Computed values

[RPBE] fcc Co, substitutional Be (BeCo): local moment on the solute = -0.1 μB, change in the total moment from the defect = -2.2 μB